Computed values

compound & space group & case & theory & remark & result \\
\hline
ordered Mg$_{0.25}$Cd$_{0.75}$Te$_{0.25}$S$_{0.75}$ & Cm, no. 8 & - & GW (G₀W₀@PBEsol) & - & computed band gap 2.17 eV \\
gallium aluminum phosphide Ga$_4$Al$_3$P$_7$ & R3m, no. 160 & - & r2SCAN & - & energy of formation -0.62 eV/atom \\
strontium lead sulfide SrPb$_4$S$_5$ & Immm, no. 71 & - & r2SCAN & doubtful & mean electron mass 0.43 m_e \\
intermetallic IrCo$_2$Ga$_3$ & P4/mmm, no. 123 & - & LDA & - & net moment 0.04 μB/atom \\
potassium rhodium sulfide KRhS$_2$ & P$\bar{3}$m1, no. 164 & - & RPA@r²SCAN & - & energy of formation -0.96 eV/atom \\
lanthanum zinc iodide La$_2$Zn$_2$I & P$\bar{6}$m2, no. 187 & - & r2SCAN & - & energy of formation -0.84 eV/atom \\
intermetallic PdAg$_3$ & I4/mmm, no. 139 & - & PBEsol & - & resistivity times mean free path, ρλ (in the basal plane) 10.25 10⁻¹⁶ Ω m²; resistivity times mean free path, ρλ (along c) 9.311 10⁻¹⁶ Ω m² \\
Al$_2$BP$_3$ & P3m1, no. 156 & under an applied pressure of 3 GPa & PBE0 & - & computed smallest direct gap 2.893 eV \\
Fr2KAsH2F4 & I4/mmm & - & PET-MAD-S 1.6 (machine-learned potential) & without LO-TO splitting & top optical phonon 1225 cm-1 \\
cesium potassium sulfide CsKS & P4$_2$/mmc, no. 131 & - & PBEsol & - & mean electron mass 0.36 m_e \\
WFe3 & Pm-3m & - & HSE06 & doubtful: the cell isn't fully relaxed & density of states within about 0.2 eV of the Fermi level 0.677 states/eV per atom; spin polarisation near the Fermi level 24.73 %; largest spin moment on one atom 3.138 μB \\
W2V2CN3 & Pm & - & PBEsol & - & bulk modulus 333 GPa \\
MgTlInSnS$_4$ & I222, no. 23 & - & r2SCAN & - & hole mass (harmonic mean over directions) 0.541 m_e \\
mercury phosphide HgP$_2$ & Pna2$_1$, no. 33 & - & SOGGA & doubtful & mean electronic relative permittivity 13.42; long-wavelength refractive index (mean over directions) 3.663 \\
zirconium tantalum aluminum carbide ZrTaAlC & P6$_3$mc, no. 186 & - & r2SCAN & - & energy of formation -0.71 eV/atom \\
TaNb$_3$P$_3$N & Cm, no. 8 & - & optB88-vdW & - & density of states within about 0.4 eV of the Fermi level 0.232 states/eV per atom \\
LiS (dilithium disulfide) & P$\bar{6}$m2, no. 187 & - & HSE06 & - & computed smallest direct gap 2.177 eV \\
ordered CdS$_{0.2}$Se$_{0.6}$Te$_{0.2}$ & R3m, no. 160 & under an applied pressure of 8 GPa & HSE06 & - & volume 26.0 Å³/atom \\
zirconium niobium germanide ZrNbGe & I4/mmm, no. 139 & - & rVV10 & - & density of states within about 0.4 eV of the Fermi level 0.540 states/eV per atom \\
lanthanum cobalt phosphide LaCoP & I4$_1$md, no. 109 & (001) plane strained biaxially by +1.6% & r2SCAN & - & lowest optical phonon at the zone centre (negative if imaginary) 75.22 cm⁻¹ \\
ZnTe (zinc telluride) & P6$_4$22, no. 181 & +2.25% uniaxial deformation along [0001] & Stillinger-Weber (force field) & doubtful: it relaxed to a cell whose proportions differ from the given one's by over 8% & lowest optical phonon at the zone centre (negative if imaginary) 53.01 cm⁻¹ \\
MnPt4 & I4/m & - & HSE06 & not the ground state & volume 15.2 Å³/atom \\
CaPd2 & Imma & - & r2SCAN & - & volume 20.1 Å³/atom \\
L12 Al3Y & Pm-3m & - & r2SCAN & without LO-TO splitting & top optical phonon 302 cm-1 \\
intermetallic Ti$_2$Ta & Cmcm, no. 63 & - & PBEsol & - & energy of formation 0.09 eV/atom \\
Ca2HgNP & P4/mmm & - & PBEsol & without LO-TO splitting & top optical phonon 573 cm-1 \\
In3GaSe6 & R3 & on the lattice of In3GaS6 & MACE-MPA-0 (machine-learned potential) & - & lowest optical phonon at the zone centre (negative if imaginary) 33.73 cm⁻¹ \\
ordered CdI$_{1.5}$Cl$_{1.5}$ & C2, no. 5 & (001) plane strained biaxially by +3% & r2SCAN & - & computed smallest direct gap 2.743 eV \\
Nb$_3$TiCN$_2$ & Immm, no. 71 & - & r2SCAN & - & density of states within about 0.2 eV of the Fermi level 0.486 states/eV per atom \\
Ag$_3$AuTeSe & R3, no. 146 & - & PBEsol & - & bulk modulus 59 GPa \\
lanthanum nickel silicide LaNi$_3$Si & P4mm, no. 99 & - & HSE06 & doubtful: it includes the strain energy of another functional's geometry & energy of formation -0.53 eV/atom \\
ruthenium silicide Ru$_2$Si & I4/mmm, no. 139 & keeping the Pt$_2$Si lattice & PBEsol & without LO-TO splitting & top optical phonon 366 cm-1 \\